Calculated properties

Task: estimate the r²SCAN+rVV10 shifted to the HSE06 gap result for C₁₃H₉Cl₂N₅ in P1̄, no. 2.
Answer: optical absorption edge at 1 μm⁻¹ (direct transitions only) 4.21 eV, calculated offset of the absorption onset above the band gap 0.07 eV, optical absorption edge at 10 μm⁻¹ (direct transitions only) 4.42 eV, optical absorption coefficient for vertical transitions at a wavelength of 589 nm 0.00 per μm and ideal solar conversion efficiency of a 0.5 micron thick PV cell without phonon-assisted absorption 0.0 %

Q: What does r2SCAN meta-GGA give for Zr₄BTe₄ in C2/m, no. 12?
A: The reflectivity (450 nm) is 38 %, the reflectivity (550 nm) is 41 %, the reflectivity (633 nm) is 41 % and the reflectivity (650 nm) is 41 %.

Q: What does r²SCAN+rVV10 give for C₆H₁₅CdN₉O₃ in Cc, no. 9?
A: The distance between the nearest oxygen and hydrogen atoms is 0.98 angstrom, the distance between the nearest nitrogen and hydrogen atoms is 1.02 angstrom, the distance between the nearest carbon and hydrogen atoms is 1.09 angstrom, the nearest-neighbour N–N distance is 1.30 angstrom, the distance between the nearest carbon and nitrogen atoms is 1.33 angstrom and the distance between the nearest cadmium and nitrogen atoms is 2.24 angstrom.

Task: estimate the r²SCAN + spin-orbit coupling result for Sr₂GeSe₄ in Ama2, no. 40.
Answer: VB spin splitting 0.00 meV, k-linear spin-splitting coefficient of the valence band 0.09 eV Å and conduction-band spin splitting 0.00 meV

Task: estimate the r2SCAN meta-GGA result for SrGeO₂S in Cmcm, no. 63.
Answer: ΔEf -2.04 eV atom⁻¹

Q: What does r2SCAN meta-GGA give for the K-Au-Tl compound K₃Au₅Tl in Imma, no. 74?
A: The interband imaginary permittivity ε″ at 3 eV is 7.6 and the interband imaginary permittivity ε″ at 5 eV is 3.5.

Task: estimate the r2SCAN meta-GGA result for Ru₅AlSi₄ (ruthenium aluminum silicide) in P4/mmm, no. 123.
Answer: reflectivity (450 nm) 40 %, reflectivity (550 nm) 38 %, reflectivity (633 nm) 34 % and reflectivity (650 nm) 33 %

Task: estimate the r²SCAN+rVV10 result for AgSb₂TeSe₃ in R3̄m, no. 166.
Answer: Ag 4d PDOS per atom integrated over occupied states 9.8, occupied Ag 4d band centre relative to EF -4.05 eV, Sb 5s PDOS per atom integrated over occupied states 1.9, occupied Sb 5s band centre relative to EF -8.65 eV, Sb 5p PDOS per atom integrated over occupied states 2.5 and Te 5s PDOS per atom integrated over occupied states 1.9

Q: What does r2SCAN meta-GGA give for Ba2YPtO6 in Fm-3m?
A: The frequency of the uppermost O NQR line is 1.82 MHz.

Task: estimate the r²SCAN+rVV10 result for the Mg-In-Bi compound MgIn₂Bi₂ in Cm, no. 8.
Answer: Drude plasma frequency 3.06 eV, Fermi-surface rms average of vF 6.57 ×10⁵ m/s, ρ0λ product 37.7 ×10⁻¹⁶ Ω m², smallest principal plasma frequency 2.10 eV, highest plasma frequency ωp in any direction 3.92 eV and ρ × λ (best axis) 24.2 ×10⁻¹⁶ Ω m²

Task: estimate the r²SCAN+U result for Fr₃TiF₆ (francium titanium fluoride) in Immm, no. 71.
Answer: ΔEf -3.27 eV atom⁻¹

Q: What does r2SCAN meta-GGA give for Cd2OS in P3m1?
A: The magnitude of the S quadrupole coupling constant is 9.24 MHz and the frequency of the uppermost S NQR line is 4.62 MHz.

Q: What does r²SCAN+rVV10 give for C₂₂H₁₆N₂O in P1, no. 1?
A: The energy separation between the two highest valence bands is 0.67 eV.

Q: What does r²SCAN + spin-orbit coupling give for Rb3SrPb2F9 in P-3m1?
A: The VB spin splitting is 0.00 meV, the k-linear spin-splitting coefficient of the valence band is 0.00 eV Å, the conduction-band spin splitting is 0.00 meV and the spin-splitting parameter α of the conduction band is 0.00 eV Å.

Task: estimate the r2SCAN meta-GGA result for the Eu-Cu-In compound EuCuIn₄ in Cmcm, no. 63.
Answer: d(log moment)/d(log volume) 0.02 and bulk modulus 54.9 GPa

Q: What does r²SCAN+rVV10 give for Cs₂EuTa₆Cl₁₈ (cesium europium tantalum chloride) in R3̄, no. 148?
A: The total magnetic moment per atom is 0.26 μB per atom.